DFT results

| formula | symmetry | theory | atomic volume [Å³/atom] |
|---|---|---|---|
| F6Hg2Sr | No. 71 | DFT (r2SCAN) | 14.9 |